First-principles data

compound, space group, case, functional, energy relative to the unstrained cell [meV/atom], "uniaxial stress, positive in tension [GPa]"
trigonal LiI (lithium iodide), "P-3m1, trigonal", uniaxial strain ε = -1% along [1-100], rev-vdW-DF2, 0.127, -0.123
monoclinic Ag2CdGeSeTe3, "Cm, monoclinic", "uniaxially strained by +2% along [100], zero transverse strain", vdW-DF-C09, 2.155, 1.038